At the r2SCAN+rVV10 level, BiGeTe3 [C2/m] shows a phonon contribution to the Helmholtz free energy (T = 50 K) of 14 meV/atom, a phonon contribution to the Helmholtz free energy (T = 100 K) of 5 meV/atom, a phonon contribution to the Helmholtz free energy (T = 200 K) of -29 meV/atom, a phonon contribution to the Helmholtz free energy (T = 298 K) of -75 meV/atom, a phonon contribution to the Helmholtz free energy (T = 600 K) of -261 meV/atom and a phonon contribution to the Helmholtz free energy (T = 1000 K) of -567 meV/atom.
According to DFT-r2SCAN, CaLaGaO4 [Pnma] has a phonon contribution to the Helmholtz free energy (T = 50 K) of 58 meV/atom, a phonon contribution to the Helmholtz free energy (T = 100 K) of 57 meV/atom, a phonon contribution to the Helmholtz free energy (T = 200 K) of 46 meV/atom, a phonon contribution to the Helmholtz free energy (T = 298 K) of 28 meV/atom, a phonon contribution to the Helmholtz free energy (T = 600 K) of -66 meV/atom and a phonon contribution to the Helmholtz free energy (T = 1000 K) of -247 meV/atom.
According to r2SCAN+U, BaMn3P4O14 [P2_1/c] has a phonon contribution to the Helmholtz free energy (T = 50 K) of 87 meV/atom, a phonon contribution to the Helmholtz free energy (T = 100 K) of 86 meV/atom, a phonon contribution to the Helmholtz free energy (T = 200 K) of 77 meV/atom, a phonon contribution to the Helmholtz free energy (T = 298 K) of 62 meV/atom, a phonon contribution to the Helmholtz free energy (T = 600 K) of -17 meV/atom and a phonon contribution to the Helmholtz free energy (T = 1000 K) of -173 meV/atom.
At the r2SCAN+rVV10 level, Ag2HgGeTe4 [I-4] shows a phonon contribution to the Helmholtz free energy (T = 50 K) of 16 meV/atom, a phonon contribution to the Helmholtz free energy (T = 100 K) of 7 meV/atom, a phonon contribution to the Helmholtz free energy (T = 200 K) of -26 meV/atom, a phonon contribution to the Helmholtz free energy (T = 298 K) of -71 meV/atom, a phonon contribution to the Helmholtz free energy (T = 600 K) of -254 meV/atom and a phonon contribution to the Helmholtz free energy (T = 1000 K) of -555 meV/atom.
At the r2SCAN+rVV10 level, RbI2 [I4/mmm] shows a phonon contribution to the Helmholtz free energy (T = 50 K) of 8 meV/atom, a phonon contribution to the Helmholtz free energy (T = 100 K) of -6 meV/atom, a phonon contribution to the Helmholtz free energy (T = 200 K) of -49 meV/atom, a phonon contribution to the Helmholtz free energy (T = 298 K) of -104 meV/atom, a phonon contribution to the Helmholtz free energy (T = 600 K) of -318 meV/atom and a phonon contribution to the Helmholtz free energy (T = 1000 K) of -662 meV/atom.
According to r2SCAN+rVV10, VAgP2Se6 [P1] has a phonon contribution to the Helmholtz free energy (T = 50 K) of 33 meV/atom, a phonon contribution to the Helmholtz free energy (T = 100 K) of 28 meV/atom, a phonon contribution to the Helmholtz free energy (T = 200 K) of 7 meV/atom, a phonon contribution to the Helmholtz free energy (T = 298 K) of -25 meV/atom, a phonon contribution to the Helmholtz free energy (T = 600 K) of -165 meV/atom and a phonon contribution to the Helmholtz free energy (T = 1000 K) of -409 meV/atom.
At the DFT-r2SCAN level, monazite-type YPO4 shows a phonon contribution to the Helmholtz free energy (T = 50 K) of 90 meV/atom, a phonon contribution to the Helmholtz free energy (T = 100 K) of 88 meV/atom, a phonon contribution to the Helmholtz free energy (T = 200 K) of 81 meV/atom, a phonon contribution to the Helmholtz free energy (T = 298 K) of 67 meV/atom, a phonon contribution to the Helmholtz free energy (T = 600 K) of -6 meV/atom and a phonon contribution to the Helmholtz free energy (T = 1000 K) of -155 meV/atom.
At the DFT-r2SCAN level, Hf2Ge [I4/mcm] shows a phonon contribution to the Helmholtz free energy (T = 50 K) of 27 meV/atom, a phonon contribution to the Helmholtz free energy (T = 100 K) of 23 meV/atom, a phonon contribution to the Helmholtz free energy (T = 200 K) of 3 meV/atom, a phonon contribution to the Helmholtz free energy (T = 298 K) of -29 meV/atom, a phonon contribution to the Helmholtz free energy (T = 600 K) of -170 meV/atom and a phonon contribution to the Helmholtz free energy (T = 1000 K) of -416 meV/atom.
At the r2SCAN+U level, NiZnP4O12 [C2/c] shows a phonon contribution to the Helmholtz free energy (T = 50 K) of 97 meV/atom, a phonon contribution to the Helmholtz free energy (T = 100 K) of 96 meV/atom, a phonon contribution to the Helmholtz free energy (T = 200 K) of 89 meV/atom, a phonon contribution to the Helmholtz free energy (T = 298 K) of 75 meV/atom, a phonon contribution to the Helmholtz free energy (T = 600 K) of 4 meV/atom and a phonon contribution to the Helmholtz free energy (T = 1000 K) of -140 meV/atom.
At the r2SCAN+rVV10 level, CuRb5O2Te [P4/mmm] shows a phonon contribution to the Helmholtz free energy (T = 50 K) of 24 meV/atom, a phonon contribution to the Helmholtz free energy (T = 100 K) of 16 meV/atom, a phonon contribution to the Helmholtz free energy (T = 200 K) of -13 meV/atom, a phonon contribution to the Helmholtz free energy (T = 298 K) of -54 meV/atom, a phonon contribution to the Helmholtz free energy (T = 600 K) of -221 meV/atom and a phonon contribution to the Helmholtz free energy (T = 1000 K) of -502 meV/atom.
At the r2SCAN+U level, VMn2SbO6 [P2_1/c] shows a phonon contribution to the Helmholtz free energy (T = 50 K) of 65 meV/atom, a phonon contribution to the Helmholtz free energy (T = 100 K) of 64 meV/atom, a phonon contribution to the Helmholtz free energy (T = 200 K) of 55 meV/atom, a phonon contribution to the Helmholtz free energy (T = 298 K) of 39 meV/atom, a phonon contribution to the Helmholtz free energy (T = 600 K) of -47 meV/atom and a phonon contribution to the Helmholtz free energy (T = 1000 K) of -216 meV/atom.
At the DFT-r2SCAN level, GaMnCu2S4 [I-42m] shows a phonon contribution to the Helmholtz free energy (T = 50 K) of 38 meV/atom, a phonon contribution to the Helmholtz free energy (T = 100 K) of 35 meV/atom, a phonon contribution to the Helmholtz free energy (T = 200 K) of 19 meV/atom, a phonon contribution to the Helmholtz free energy (T = 298 K) of -8 meV/atom, a phonon contribution to the Helmholtz free energy (T = 600 K) of -130 meV/atom and a phonon contribution to the Helmholtz free energy (T = 1000 K) of -351 meV/atom.
At the DFT-r2SCAN level, perovskite ZnNaF3 shows a phonon contribution to the Helmholtz free energy (T = 50 K) of 44 meV/atom, a phonon contribution to the Helmholtz free energy (T = 100 K) of 42 meV/atom, a phonon contribution to the Helmholtz free energy (T = 200 K) of 28 meV/atom, a phonon contribution to the Helmholtz free energy (T = 298 K) of 6 meV/atom, a phonon contribution to the Helmholtz free energy (T = 600 K) of -105 meV/atom and a phonon contribution to the Helmholtz free energy (T = 1000 K) of -309 meV/atom.
According to DFT-r2SCAN, Ga8CoY2 [P4/mmm] has a phonon contribution to the Helmholtz free energy (T = 50 K) of 27 meV/atom, a phonon contribution to the Helmholtz free energy (T = 100 K) of 22 meV/atom, a phonon contribution to the Helmholtz free energy (T = 200 K) of 1 meV/atom, a phonon contribution to the Helmholtz free energy (T = 298 K) of -32 meV/atom, a phonon contribution to the Helmholtz free energy (T = 600 K) of -175 meV/atom and a phonon contribution to the Helmholtz free energy (T = 1000 K) of -424 meV/atom.
According to r2SCAN+rVV10, SnMnS3 [Pnma] has a phonon contribution to the Helmholtz free energy (T = 50 K) of 36 meV/atom, a phonon contribution to the Helmholtz free energy (T = 100 K) of 32 meV/atom, a phonon contribution to the Helmholtz free energy (T = 200 K) of 15 meV/atom, a phonon contribution to the Helmholtz free energy (T = 298 K) of -13 meV/atom, a phonon contribution to the Helmholtz free energy (T = 600 K) of -139 meV/atom and a phonon contribution to the Helmholtz free energy (T = 1000 K) of -366 meV/atom.
According to r2SCAN+U, melilite-type V2CoK2O7 has a phonon contribution to the Helmholtz free energy (T = 50 K) of 65 meV/atom, a phonon contribution to the Helmholtz free energy (T = 100 K) of 62 meV/atom, a phonon contribution to the Helmholtz free energy (T = 200 K) of 49 meV/atom, a phonon contribution to the Helmholtz free energy (T = 298 K) of 28 meV/atom, a phonon contribution to the Helmholtz free energy (T = 600 K) of -74 meV/atom and a phonon contribution to the Helmholtz free energy (T = 1000 K) of -263 meV/atom.
According to r2SCAN+rVV10, Co(C10H8N2)(C2O4) [C2] has a phonon contribution to the Helmholtz free energy (T = 50 K) of 190 meV/atom, a phonon contribution to the Helmholtz free energy (T = 100 K) of 189 meV/atom, a phonon contribution to the Helmholtz free energy (T = 200 K) of 183 meV/atom, a phonon contribution to the Helmholtz free energy (T = 298 K) of 174 meV/atom, a phonon contribution to the Helmholtz free energy (T = 600 K) of 125 meV/atom and a phonon contribution to the Helmholtz free energy (T = 1000 K) of 22 meV/atom.
According to r2SCAN+rVV10, Ga2S3 [Cmc21] has a phonon contribution to the Helmholtz free energy (T = 50 K) of 41 meV/atom, a phonon contribution to the Helmholtz free energy (T = 100 K) of 38 meV/atom, a phonon contribution to the Helmholtz free energy (T = 200 K) of 23 meV/atom, a phonon contribution to the Helmholtz free energy (T = 298 K) of -2 meV/atom, a phonon contribution to the Helmholtz free energy (T = 600 K) of -119 meV/atom and a phonon contribution to the Helmholtz free energy (T = 1000 K) of -333 meV/atom.
According to DFT-r2SCAN, Ru7Ba2O18 [P-1] has a phonon contribution to the Helmholtz free energy (T = 50 K) of 68 meV/atom, a phonon contribution to the Helmholtz free energy (T = 100 K) of 67 meV/atom, a phonon contribution to the Helmholtz free energy (T = 200 K) of 58 meV/atom, a phonon contribution to the Helmholtz free energy (T = 298 K) of 43 meV/atom, a phonon contribution to the Helmholtz free energy (T = 600 K) of -40 meV/atom and a phonon contribution to the Helmholtz free energy (T = 1000 K) of -206 meV/atom.
At the DFT-r2SCAN level, BaGe7P12 [R-3] shows a phonon contribution to the Helmholtz free energy (T = 50 K) of 45 meV/atom, a phonon contribution to the Helmholtz free energy (T = 100 K) of 42 meV/atom, a phonon contribution to the Helmholtz free energy (T = 200 K) of 28 meV/atom, a phonon contribution to the Helmholtz free energy (T = 298 K) of 4 meV/atom, a phonon contribution to the Helmholtz free energy (T = 600 K) of -108 meV/atom and a phonon contribution to the Helmholtz free energy (T = 1000 K) of -316 meV/atom.
According to r2SCAN+rVV10, beta-TeI [C2/m] has a phonon contribution to the Helmholtz free energy (T = 50 K) of 13 meV/atom, a phonon contribution to the Helmholtz free energy (T = 100 K) of 3 meV/atom, a phonon contribution to the Helmholtz free energy (T = 200 K) of -33 meV/atom, a phonon contribution to the Helmholtz free energy (T = 298 K) of -81 meV/atom, a phonon contribution to the Helmholtz free energy (T = 600 K) of -273 meV/atom and a phonon contribution to the Helmholtz free energy (T = 1000 K) of -587 meV/atom.
According to DFT-r2SCAN, Na2[B(OH)4]Cl [P4/nmm] has a phonon contribution to the Helmholtz free energy (T = 50 K) of 157 meV/atom, a phonon contribution to the Helmholtz free energy (T = 100 K) of 155 meV/atom, a phonon contribution to the Helmholtz free energy (T = 200 K) of 148 meV/atom, a phonon contribution to the Helmholtz free energy (T = 298 K) of 134 meV/atom, a phonon contribution to the Helmholtz free energy (T = 600 K) of 64 meV/atom and a phonon contribution to the Helmholtz free energy (T = 1000 K) of -73 meV/atom.
At the DFT-r2SCAN level, TaLiF6 [R-3] shows a phonon contribution to the Helmholtz free energy (T = 50 K) of 55 meV/atom, a phonon contribution to the Helmholtz free energy (T = 100 K) of 52 meV/atom, a phonon contribution to the Helmholtz free energy (T = 200 K) of 39 meV/atom, a phonon contribution to the Helmholtz free energy (T = 298 K) of 17 meV/atom, a phonon contribution to the Helmholtz free energy (T = 600 K) of -89 meV/atom and a phonon contribution to the Helmholtz free energy (T = 1000 K) of -285 meV/atom.
According to DFT-r2SCAN, Ir5CoMg2B2 [P4/mbm] has a phonon contribution to the Helmholtz free energy (T = 50 K) of 45 meV/atom, a phonon contribution to the Helmholtz free energy (T = 100 K) of 42 meV/atom, a phonon contribution to the Helmholtz free energy (T = 200 K) of 27 meV/atom, a phonon contribution to the Helmholtz free energy (T = 298 K) of 3 meV/atom, a phonon contribution to the Helmholtz free energy (T = 600 K) of -112 meV/atom and a phonon contribution to the Helmholtz free energy (T = 1000 K) of -322 meV/atom.
According to DFT-r2SCAN, Rh2As [Fm-3m] has a phonon contribution to the Helmholtz free energy (T = 50 K) of 34 meV/atom, a phonon contribution to the Helmholtz free energy (T = 100 K) of 31 meV/atom, a phonon contribution to the Helmholtz free energy (T = 200 K) of 15 meV/atom, a phonon contribution to the Helmholtz free energy (T = 298 K) of -12 meV/atom, a phonon contribution to the Helmholtz free energy (T = 600 K) of -137 meV/atom and a phonon contribution to the Helmholtz free energy (T = 1000 K) of -362 meV/atom.
According to r2SCAN+rVV10, MgB2F8 [C2/m] has a phonon contribution to the Helmholtz free energy (T = 50 K) of 85 meV/atom, a phonon contribution to the Helmholtz free energy (T = 100 K) of 83 meV/atom, a phonon contribution to the Helmholtz free energy (T = 200 K) of 73 meV/atom, a phonon contribution to the Helmholtz free energy (T = 298 K) of 57 meV/atom, a phonon contribution to the Helmholtz free energy (T = 600 K) of -27 meV/atom and a phonon contribution to the Helmholtz free energy (T = 1000 K) of -189 meV/atom.
At the DFT-r2SCAN level, Zn4MgSe5 [P3m1] shows a phonon contribution to the Helmholtz free energy (T = 50 K) of 29 meV/atom, a phonon contribution to the Helmholtz free energy (T = 100 K) of 24 meV/atom, a phonon contribution to the Helmholtz free energy (T = 200 K) of 3 meV/atom, a phonon contribution to the Helmholtz free energy (T = 298 K) of -28 meV/atom, a phonon contribution to the Helmholtz free energy (T = 600 K) of -169 meV/atom and a phonon contribution to the Helmholtz free energy (T = 1000 K) of -415 meV/atom.
At the DFT-r2SCAN level, AlMnNd3S7 [P6_3] shows a phonon contribution to the Helmholtz free energy (T = 50 K) of 37 meV/atom, a phonon contribution to the Helmholtz free energy (T = 100 K) of 34 meV/atom, a phonon contribution to the Helmholtz free energy (T = 200 K) of 17 meV/atom, a phonon contribution to the Helmholtz free energy (T = 298 K) of -9 meV/atom, a phonon contribution to the Helmholtz free energy (T = 600 K) of -133 meV/atom and a phonon contribution to the Helmholtz free energy (T = 1000 K) of -356 meV/atom.
At the DFT-r2SCAN level, BeCu2GeSe4 [I-42m] shows a phonon contribution to the Helmholtz free energy (T = 50 K) of 34 meV/atom, a phonon contribution to the Helmholtz free energy (T = 100 K) of 30 meV/atom, a phonon contribution to the Helmholtz free energy (T = 200 K) of 12 meV/atom, a phonon contribution to the Helmholtz free energy (T = 298 K) of -18 meV/atom, a phonon contribution to the Helmholtz free energy (T = 600 K) of -149 meV/atom and a phonon contribution to the Helmholtz free energy (T = 1000 K) of -383 meV/atom.
At the r2SCAN+U level, CoMg5O6 [C2/m] shows a phonon contribution to the Helmholtz free energy (T = 50 K) of 71 meV/atom, a phonon contribution to the Helmholtz free energy (T = 100 K) of 71 meV/atom, a phonon contribution to the Helmholtz free energy (T = 200 K) of 66 meV/atom, a phonon contribution to the Helmholtz free energy (T = 298 K) of 54 meV/atom, a phonon contribution to the Helmholtz free energy (T = 600 K) of -16 meV/atom and a phonon contribution to the Helmholtz free energy (T = 1000 K) of -165 meV/atom.
According to DFT-r2SCAN, Sr2SiO3Cl2 [I4/m] has a phonon contribution to the Helmholtz free energy (T = 50 K) of 59 meV/atom, a phonon contribution to the Helmholtz free energy (T = 100 K) of 56 meV/atom, a phonon contribution to the Helmholtz free energy (T = 200 K) of 42 meV/atom, a phonon contribution to the Helmholtz free energy (T = 298 K) of 19 meV/atom, a phonon contribution to the Helmholtz free energy (T = 600 K) of -89 meV/atom and a phonon contribution to the Helmholtz free energy (T = 1000 K) of -288 meV/atom.
According to DFT-r2SCAN, CaCu5-type Fe5Y has a phonon contribution to the Helmholtz free energy (T = 50 K) of 33 meV/atom, a phonon contribution to the Helmholtz free energy (T = 100 K) of 30 meV/atom, a phonon contribution to the Helmholtz free energy (T = 200 K) of 13 meV/atom, a phonon contribution to the Helmholtz free energy (T = 298 K) of -15 meV/atom, a phonon contribution to the Helmholtz free energy (T = 600 K) of -142 meV/atom and a phonon contribution to the Helmholtz free energy (T = 1000 K) of -370 meV/atom.